{"compound": "Li2BaCaSb2", "space_group": "#164", "method": "r²SCAN", "maximum zone-centre vibrational frequency of the computational cell [1/cm]": 376.8}